Computed values

We ran r²SCAN+rVV10 on BaAg₂TeSe₄ (#23) and found that its nearest-neighbour Ag–Se distance is 2.57 angstrom, its nearest-neighbour Te–Se distance is 2.70 angstrom and its nearest-neighbour Ba–Se distance is 3.40 angstrom.

We ran r2SCAN on HfZrNi₂ (#38) (remark: metallic, and in good metals electrons carry most of the heat) and found that its κe at 300 K (Wiedemann–Franz, PBEsol) is 26 W/mK, its ratio of bulk to shear moduli (K/G) is 3.84, its compressional wave velocity is 4.59 km/s, its S-wave velocity VS is 2.02 km/s, its Debye velocity is 2.28 km/s, its Debye temperature TD is 268 K and its lower limit of lattice thermal conductivity is 0.75 W/mK.

We ran r2SCAN on CsAsF₄ (#4) and found that its elastic stiffness C11 is 23.6 GPa, its elastic stiffness C12 is 13.2 GPa, its elastic stiffness C13 is 11.3 GPa, its elastic stiffness C22 is 21.5 GPa, its elastic stiffness C23 is 6.6 GPa and its elastic stiffness C33 is 30.5 GPa.

We ran r²SCAN+U on Ba₇CuFe₆F₃₄ (#12) and found that its nearest-neighbour Cu–F distance is 1.86 angstrom, its nearest-neighbour Fe–F distance is 1.91 angstrom and its nearest-neighbour Ba–F distance is 2.59 angstrom.

When ZnIn₂Te₂S₂ (#5) is calculated with r²SCAN+rVV10, the Vzz at the S nucleus is -9.62 ×10²¹ V/m², the asymmetry parameter η of the S EFG tensor is 0.27, the abs(CQ) for S is 16.1 MHz and the highest ν_NQR(S) is 8.17 MHz.

When Hf₂ZrBi (#11) is calculated with r2SCAN, the mean atomic volume is 23.5 A^3/atom.

We ran r²SCAN+U on NaCu2UBr8 (P-1) and found that its abs(CQ) for Cu is 51.4 MHz and its highest ν_NQR(Cu) is 26.0 MHz.

We ran r2SCAN on ZrNbZn4 (F-43m) and found that its density of states at the Fermi level is 0.48 per eV per atom.